Calculated properties

Q: What does r2SCAN meta-GGA give for an O atom (neighbours Ga at 1.90 Å (which has 5 O), In at 2.04 Å (6 O), In at 2.07 Å (5 O); 3.62 Å from the defect) at an O vacancy (charge 0; the missing O was bonded to 1 In and 2 Ga; nearest metals Ga at 1.4 Å, Ga at 2.0 Å, In at 2.1 Å, Ga at 3.4 Å and Ga at 3.4 Å) in amorphous In-Ga oxide (In:Ga = 1:2) (remark: not checked against measurements; a learned potential made the glass; with the core hole its sign may differ)?
A: The initial-state chemical shift of the O 1s binding energy from its mean in the defect-free film is -0.45 eV and the initial-state O 1s core-level binding energy shift relative to the same atom in the defect-free structure is -0.81 eV.

Task: estimate the rev-vdW-DF2 result for CH3CNCH3 adsorbed on Al/Ir-terminated IrAl(110).
Answer: Bader charge on the adsorbate (net) -0.50 e, ΔWF on adsorption, 1.02 nm² per adsorbate -1.02 eV and highest adsorbate normal-mode frequency (harmonic approximation) 3060 cm^-1

Q: What does r²SCAN-D4/SMD//B3LYP-D4 give for Ge-Si bond breaking by H2O in the water-solvated Ge(GeH3)2(OH)-SiH3 cluster model of SiGe (in neat water with 3 additional explicit waters, direct route without adduct formation) (remark: this method missed its lab check; ωB97M-V's barriers for Ge and SiGe are far above those from measured etch rates)?
A: The largest free energy barrier at 25 °C measured from the reactants or any preceding minimum is 162.8 kJ mol⁻¹ and the per-bond log10 TST rate (rate in s⁻¹) in water alone at T = 25 °C is -15.7.

Task: estimate the PBEsol ΔSCF on r²SCAN+rVV10 geometries result for a C atom (bonded to 3 H and N; one of 8 alike) of intact adsorbed Hf(NMe2)4 on bare Ru(0001) surface (areal coverage of 0.99 per square nanometer) (remark: not checked against measurements).
Answer: C 1s XPS chemical shift vs. C bonded to 3 H and N in tetrakis(dimethylamido)hafnium vapor with the work function of the adsorbate-free surface added -0.27 eV

Task: estimate the scalar-relativistic r²SCAN result for an isolated pair of neutral I and Os atoms (lowest electronic state found, classical scattering by the repulsive part of the potential, I striking Os at rest, by laboratory energy) (remark: not checked against measurements).
Answer: Sn(E = 167 eV) 461 eV Å², Sn(E = 500 eV) 912 eV Å², Sn(E = 1667 eV) 1750 eV Å² and Sn(E = 5001 eV) 2950 eV Å²

Task: estimate the HISS result for O vacancy with added N near the amorphous SiO2/amorphous InGaZnO4 interface (model 2) (at a depth of 5.7 Å in amorphous SiO2 from interface 1) (remark: one site in one model; not checked against measurements).
Answer: detachment energy of nitrogen as a free atom, with the charge state staying at +1 4.45 eV, detachment energy of nitrogen as a free atom, with the charge state staying at 0 4.57 eV, detachment energy of nitrogen as a free atom when the Fermi level lies at the valence band edge of amorphous InGaZnO4 1.09 eV, E_bind of N (isolated-atom reference, positive = stable against loss of the atom), EF at mid-gap of amorphous InGaZnO4 3.92 eV and E_bind of N (isolated-atom reference, positive = stable against loss of the atom), EF at the amorphous InGaZnO4 CBM 5.01 eV

Task: estimate the PBEsol ΔSCF on r²SCAN+rVV10 geometries result for a surface Ru atom (bonded to H, 6 Al and 4 Ru, and to C of the adsorbate; 0.1 Å above the adsorbate-free surface's top heavy atom) beside intact adsorbed C2H4 on bare (110) face of RuAl (areal coverage of 1.00 per square nanometer) (remark: its lab check passed, but had no case like this).
Answer: ruthenium 3d5/2 core-electron binding energy shift (ΔCEBE) from the same level in the substrate 0.04 eV

Task: estimate the r²SCAN-D4//ωB97X-D3(BJ) result for the gas-phase dissociative ionization e⁻ + ScCl2(OEt) → ScCl2⁺ + OEt + 2 e⁻ (remark: not checked against measurements; a structure keeps a stray imaginary mode).
Answer: thermochemical threshold at 0 K 11.91 eV